{"formula": "PbSF", "sg": "Cmce", "xc": "r2SCAN+rVV10", "first-neighbor distance r(S–S) [Å]": 2.08, "shortest Pb–F distance [Å]": 2.52}
{"formula": "FePd8Pt2", "sg": "C2/m", "xc": "DFT-r2SCAN", "mean Fe Bader volume [Å3]": 10.6, "mean Pd Bader volume [Å3]": 14.9, "mean Pt Bader volume [Å3]": 16.6}